Crystal	Symmetry	System	Theory	Result
Sn4SSe7	Cm	sheet, 1 layer	SCAN	direction-averaged hole mass m_h (harmonic mean) 0.359 mₑ
SnZnNa₂Te₄	I4̄, no. 82	Cd incorporated on the Zn sublattice (CdZn), 1 out of 4	DFT-HSE06	calculated largest E_g near the Fermi energy 2.009 eV; calculated E_LUMO − E_HOMO 2.009 eV
CuPt₃Ca₂	R3̄m, no. 166	neutral missing Cu atom (VCu), supercell size: 24 atoms, reference: pure elements	DFT-PBEsol	ΔE_f 1.39 eV
ordered Zr₀.₅Ti₀.₅B₂(112̄0) surface	P6/mmm, no. 191	9.3 Å thick	BLYP	calculated bandgap 0.00 eV
Ga₂In₂Sc₃N₇	R3m, no. 160	As incorporated on the N sublattice (AsN) (site 6 of 7), As doping level: 3.57%	HISS	calculated largest E_g near the Fermi energy 2.402 eV; calculated E_LUMO − E_HOMO 2.402 eV
Ag₂MgTeSe₄(110) surface	Imma, no. 74	13.9 Å thick	DFT-HSE06	calculated bandgap 0.00 eV
Hf2CoGe2	P4/mbm	(100) surface, 6.2 Å film	r2SCAN+rVV10	E_surf 2.04 J/m²
HgLiRbF₆(112̄0) surface	P312, no. 149	10.8 Å thick	DFT-HSE06	calculated bandgap 0.84 eV